Simulation summary

| crystal | space group | system | theory | remark | static k value | measured |
|---|---|---|---|---|---|---|
| AlScBi2O6 | R3, #146 | -0.75% (0001) biaxial strain | r²SCAN | - | 42.1 | - |
| SrMg2SbBi | P3m1, #156 | - | GGA-PBEsol | doubtful | 17.2 | - |
| In2AgNaS2Te2 | C2, #5 | - | GGA-PBEsol | doubtful | 11.4 | - |
| PbRhTa | F-43m, #216 | - | GGA-PBEsol | - | 30.5 | - |
| TaSr2NO3 | Cmcm, #63 | -1.2% (010) biaxial strain | r²SCAN | - | 69.7 | - |
| TiLa2MgO6 | C2/m, #12 | under uniaxial strain of +1.2% in the [001] direction | r²SCAN | - | 36.0 | unstrained La(Mg0.5Ti0.5)O3 (alloy, P21/c): static permittivity 27 (ceramic, microwave frequency, sol-gel prepared) |
| VCsOBrCl3 | P1, #1 | +2% (100) biaxial strain | r²SCAN | doubtful | 6.2 | - |
| Ga3BP3Sb | Amm2, #38 | - | GGA-PBEsol | doubtful | 13.5 | - |